Computed values

Task: estimate the PBEsol ΔSCF on r²SCAN+rVV10 geometries result for a C atom (in a molecule with no bond to the surface; bonded to N and 3 C; one of 2 alike) of intact adsorbed SiH2(NHtBu)2 on OH-terminated amorphous SiO2 (4.1 OH nm⁻²) (areal coverage of 0.69 per square nanometer) (remark: not checked against measurements; one small patch, and a learned potential made the glass; the surface is metastable, as it has a lower form).
Answer: core-level C 1s binding-energy shift (relative to C bonded to N and 3 C in gaseous SiH2(NHtBu)2) -0.38 eV